First-principles data

According to a learned potential, on a structure that the potential relaxed and DFT didn't, Ba6Ga2N6HF (space group P1) has a volume by a learned potential, on a structure that it relaxed and DFT didn't of 19.69 Å³ per atom, a formation energy by a learned potential, on a structure that it relaxed and DFT didn't of -0.973 eV per atom and an energy above rivals by a learned potential, on a structure that it relaxed and DFT didn't of 30 meV per atom.